[PBE+D3(BJ)] MgGeN2(11-20) (P3m1, No. 156), 8.1 Å thin film (remark: doubtful: it includes the strain energy of another functional's geometry): surface energy = 1.50 J/m²